Calculated properties

Calculations on the surface step with line direction [-111] on the (211) plane of cubic Mo (Im-3m) (no reconstruction, monolayer-high) with LDA on rescaled PBEsol geometries (remark: not checked against measurements; not resolved from the numerical error) yield a step interaction parameter A (E_int/L = A/w² for step length L and terrace width w) of -266 meV Å.
Calculations on Al(C2H5)2* dissociation into Al(C2H5)* and C2H5* on the Al/Ni-terminated NiAl(110) surface with rev-vdW-DF2 (remark: this method puts whole depositions too far uphill) yield a reaction energy at infinite separation of the adsorbed species of 0.32 eV.
Calculations on the aqueous cleavage of the Si-N bond of Si(OH)-NH at a corner of the cage Si4(NH)6, whose other corners bear H (a cluster model of silicon nitride) by HF (3 further explicit waters, etchant at 1 mol/L, associative path) with ωB97M-V/SMD//B3LYP-D4 (remark: this method missed its lab check; the change with temperature is unreliable; ωB97M-V's Si-N barriers are far below those from measured etch rates) yield a ΔG‡(80 °C, largest rise from reactants or any earlier minimum) of 21.7 kJ mol⁻¹ and a log10 of the per-bond transition state theory rate in s⁻¹ at 80 °C in 1 M etchant of 9.7.
With rev-vdW-DF2, we obtain for the step N2H4* + O* → NH2NH* + OH* on Ru(0001) with a preadsorbed O coverage of 5.9 nm⁻² (slab area 1.02 × 10⁻¹⁴ cm² per cell) a N-H separation at the saddle point for the dissociating bond of 1.36 Å, a d(H–O) at the transition state for the incipient bond of 1.17 Å, a modulus of the imaginary harmonic frequency of the transition structure on a rigid slab of 913 1/cm, a net Bader charge of the adsorbate at the transition state of -0.64 e and a change in forward activation energy on including zero-point energy of -0.15 eV.
Calculations on tetragonal (P42/nmc) ZrO2:Mg with Mg at a cation-site fraction of 3.12% and compensating V_O at an O-site fraction of 1.56% (in-plane lattice fixed to the polar phase's (111) plane at 0% biaxial strain, most stable orientation of this phase, one Zr31MgO63 special quasirandom structure) with r2SCAN+rVV10 yield an effective coordination number of Mg of 4.9, an average bond length lav of Mg of 2.084 Å, an effective coordination number of Zr of 6.7, an average bond length lav of Zr of 2.154 Å, an effective coordination number of O of 3.4 and an average bond length lav of O of 2.153 Å.
With r²SCAN, we obtain for a Zn atom (bonded to 4 O; 3.64 Å from the defect) at interstitial H (charge +1; as a hydroxyl; nearest metals Zn at 2.6 Å, Zn at 2.6 Å, In at 2.6 Å, Zn at 2.8 Å and Zn at 2.8 Å) in a-In–Ga–Zn–O with cation ratio In:Ga:Zn = 5:1:6 (remark: not checked against measurements; a learned potential made the glass; includes a lasting rearrangement of the glass; without the cell's charged background, about 0.2 eV higher per unit of positive charge; with the core hole its sign may differ) an initial-state zinc 1s core-electron binding energy minus its mean value in the film without defects of 0.18 eV and an initial-state Zn 1s core-level shift (CLS) from the same atom's binding energy in the pristine structure of -0.03 eV.
Calculations on the gas-phase formation of AlH(CH3)2 and BH2CH3 from Al(CH3)3 and BH3 via ligand exchange with ωB97M-V//ωB97X-D3(BJ) (remark: not checked against measurements) yield an enthalpy change of the reaction at 298 K of -12.3 kJ mol⁻¹, a Gibbs free energy of the products relative to the reactants at 100 °C and 1 bar of -21.3 kJ mol⁻¹, a Gibbs free energy of the products relative to the reactants at 200 °C and 1 bar of -24.0 kJ mol⁻¹, a Gibbs free energy of the products relative to the reactants at 300 °C and 1 bar of -26.7 kJ mol⁻¹ and a Gibbs free energy of the products relative to the reactants at 400 °C and 1 bar of -29.5 kJ mol⁻¹.
Calculations on WF6* + SiCl3* -> WF5* + SiCl3F* on Si-terminated tetragonal WSi2 (112) with rev-vdW-DF2 (remark: this method missed its lab check; a much lower path may exist; further bonds break past the saddle) yield an energy barrier measured from the isolated adsorbed reactants of 1.67 eV.
Calculations on a S_As center in cubic BAs (charge +1, defect conc. 1E20 cm-3, w/o free-carrier scattering) with r2SCAN + T-matrix and Boltzmann transport (remark: this method missed its lab check on dopants that give free carriers) yield an average phonon-defect scattering rate at 1.5 THz due to the mass difference only of 0.070 ns⁻¹, an average phonon-defect scattering rate at 2 THz due to the mass difference only of 0.22 ns⁻¹, an average phonon-defect scattering rate at 3 THz due to the mass difference only of 1.2 ns⁻¹, an average phonon-defect scattering rate at 4 THz due to the mass difference only of 4.4 ns⁻¹, an average phonon-defect scattering rate at 6 THz due to the mass difference only of 31 ns⁻¹ and an average phonon-defect scattering rate at 8 THz due to the mass difference only of 49 ns⁻¹.
With PBEsol on HSE06 geometries, we obtain for the Fe_i–B_Si complex in diamond cubic Si (Fd-3m) (charge 0, spin 3/2, about C3v symmetry, nucleus: B with 4 Si at 2.07 to 2.13 Å and 1 Fe at 2.26 Å, part of the defect, 2.26 Å from the atom with the most spin) an isotropic hyperfine parameter a for ¹¹B of -2.23 MHz, a dipolar hyperfine coupling T of ¹¹B (A∥ = a_iso + 2T) of 0.79 MHz, a ¹¹B nuclear quadrupole coupling eQV_zz/h of -0.31 MHz and an atomic spin population (Voronoi partitioning) of 0.068 electrons.
Calculations on the aqueous-phase F⁻ attack that cleaves the Si–N bond of the SiN_x model cluster Si(NH2)(OH)2-NHSiH3 (associative attack at 1 molar etchant, with 3 more water molecules included explicitly) with r2SCAN-D4/SMD//B3LYP-D4 (remark: this method missed its lab check) yield a ΔG(separated reactants → adduct IM3) at 25 °C of 37.8 kJ mol⁻¹ and a Gibbs free energy of the product complex relative to the separated reactants at 25 °C of -6.6 kJ mol⁻¹.
With HSE06-D3(BJ)//r2SCAN+rVV10 with a ωB97M-V cluster correction, we obtain for the reaction N-H* + MoF6 → N-MoF5* + HF (first ligand exchange) on β-Si3N4(0001), surface coverage 6.0 NH2 nm⁻² and 6.0 NH nm⁻² (slab model with a 1.50 nm² lateral cell) (remark: r2SCAN+rVV10 missed its lab check on barriers; a lower path may exist) a barrier height referenced to the adsorbed state of 1.36 eV, an ETS relative to separated reactants of 0.29 eV and an overall barrier height, largest energy difference between any state and a later, higher one, counting desorption of 1.36 eV.
With r²SCAN, we obtain for Ca on Ga's site at the intrinsic stacking fault on (111) in GaSb (F-43m) (charge -1) (remark: not checked against measurements) a dopant segregation energy at the site closest to the fault plane, taken from the side of the polar fault with the lower dopant energy, negative values meaning segregation is favored of -0.148 eV.
With HSE06 on r2SCAN geometries, we obtain for an In atom (neighbours O at 2.11, 2.11, 2.18 and 2.20 Å; H at 1.86 Å; nearest metal Zn at 3.03 Å; 1.86 Å from the defect) at an O vacancy holding one H (charge +1; as H on metal; the missing O was bonded to 2 In and 1 Zn; nearest metals Zn at 1.9 Å, In at 1.9 Å, In at 2.1 Å, Zn at 3.4 Å and Zn at 3.5 Å) in amorphous oxide of In and Zn in the atomic ratio 1:1 (remark: such values missed their lab check, which had only other elements; a learned potential made the glass) a ¹¹⁵In NQCC (C_Q) of -167 MHz and a η (EFG) of 0.49.
Calculations on O interstitial in amorphous In-Ga-Zn-O (In:Ga:Zn = 1:4:1) (charge -1, with O bonded to Ga at 1.87 Å, In at 2.07 Å) with r²SCAN (remark: a learned potential made the glass) yield a Bader charge on that O atom of -0.89 e.
Calculations on the reaction cyclo[C(CH3)(O)CHCHCHCH]* → (MeCp)* + O* on Ir(211) with harmonic transition-state theory on RPBE//rev-vdW-DF2 yield a log₁₀ of the forward rate constant kf (s⁻¹) at 200 °C of -0.5, a log₁₀ of the forward rate constant kf (s⁻¹) at 300 °C of 1.9, a log₁₀ of the forward rate constant kf (s⁻¹) at 400 °C of 3.6 and a log₁₀(k_−1/s⁻¹), reverse step, per site with θ = 1 for each reacting adsorbate, T = 300 °C of -6.8.